DFT results

## ZrO2:(Y,Nb) in the polar Pca2₁ phase, on 6.25% and 6.25% of cation sites respectively, (001) film at 0% biaxial strain, one quasi-random Zr28Y2Nb2O64 cell, uniform polarization reversal through the tetragonal structure
PBEsol results
remark: the same calculation in r2SCAN+rVV10 missed its lab check; real films switch at far lower fields
E_c (intrinsic, max. path slope, forward): 9.1 MV/cm
intrinsic coercive field from max. dE/dP along the path, backward switching: 8.6 MV/cm

## polar o-Hf0.5Zr0.5O2 with 6.25% of the cations replaced by Ti, stress-free, one quasi-random Hf15Zr15Ti2O64 cell, uniform polarization reversal with the polar and spacer layers swapping roles
r2SCAN+rVV10 results
remark: this method missed its lab check; another path to the same state is lower; real films switch at far lower fields
E_c (intrinsic, max. path slope, forward): 13.3 MV/cm
intrinsic coercive field from max. dE/dP along the path, backward switching: 13.5 MV/cm